DFT results

r²SCAN predicts that MgCdB2O5 (space group Pc) has a density of 4.26 g cm⁻³ and a cohesive energy E_c of 5.68 eV atom⁻¹.
r²SCAN predicts that YCuW2O8 (space group P-1) has a density of 6.97 g cm⁻³ and a cohesive energy E_c of 6.35 eV atom⁻¹.
r2SCAN+rVV10 gives CsHg3Cl6 (space group I4/mmm) a density of 5.49 g cm⁻³, a cohesive energy E_c of 2.10 eV atom⁻¹ and a DOS at E_F of 0.235 per eV per atom.
r²SCAN predicts that Ba4CoRe2O12 (space group R-3m) has a density of 7.46 g cm⁻³, an E_hull (compound itself excluded from the hull) of -51 meV/atom and a cohesive energy E_c of 5.74 eV atom⁻¹.
r²SCAN predicts that UAu2Al2 (space group P4/nmm) has a density of 11.42 g cm⁻³, a cohesive energy E_c of 4.43 eV atom⁻¹ and a DOS at E_F of 0.76 per eV per atom.
r2SCAN+U gives ScAl2CrO6 (space group R3) a density of 4.30 g cm⁻³ and an E_hull (compound itself excluded from the hull) of 57 meV/atom.
r2SCAN+U gives Li2MgMn3O8 (space group R-3m) a density of 4.00 g cm⁻³.
r²SCAN gives CaMnSi (space group I4/mmm) a density of 3.27 g cm⁻³, an E_hull (compound itself excluded from the hull) of 37 meV/atom, a cohesive energy E_c of 3.81 eV atom⁻¹ and a DOS at E_F of 0.13 per eV per atom.